compound  symmetry  case  theory  remark  result
NbW  Fd-3m  -  PBEsol  -  N(E) within ~0.2 eV of EF 0.620 states/eV per atom; average electron speed at the Fermi level 7.637 10⁵ m/s
NiAs-type SnCu  -  +2% biaxial strain in the (0001) plane  HISS  -  N(E) within ~0.2 eV of EF 0.253 states/eV per atom; average electron speed at the Fermi level 14.08 10⁵ m/s
HgSn4SeTe4  I4mm  -  r2SCAN  -  N(E) within ~0.2 eV of EF 0.269 states/eV per atom
SrIr3Ga2  P6/mmm  -  LDA  doubtful  N(E) within ~0.2 eV of EF 0.512 states/eV per atom
LaZrCo2Si2  P-3m1  -1% biaxial strain in the (0001) plane  r2SCAN  -  N(E) within ~0.2 eV of EF 0.736 states/eV per atom; strain energy Es 2.676 meV per atom; mean in-plane stress (negative in compression) -2.222 GPa
CaLaAl2Si2  P-3m1  -  r2SCAN  -  N(E) within ~0.2 eV of EF 0.400 states/eV per atom; free-carrier plasma energy averaged over all directions 3.414 eV; basal-plane Drude plasma energy ħω_p 3.594 eV; Drude plasma energy ħω_p along the c axis 3.023 eV; direction-averaged resistivity scaling figure of merit (ρ0λ) 21.90 10⁻¹⁶ Ω m²; ρλ perpendicular to the c-axis 19.15 10⁻¹⁶ Ω m²
LaPdGaAl  R3m  -  r2SCAN  -  N(E) within ~0.2 eV of EF 0.597 states/eV per atom; average electron speed at the Fermi level 4.218 10⁵ m/s; free-carrier plasma energy averaged over all directions 4.165 eV; basal-plane Drude plasma energy ħω_p 4.768 eV; Drude plasma energy ħω_p along the c axis 2.566 eV; direction-averaged resistivity scaling figure of merit (ρ0λ) 16.56 10⁻¹⁶ Ω m²
Ta2Mo3C2N3  P3m1  -  AM05  -  N(E) within ~0.2 eV of EF 0.212 states/eV per atom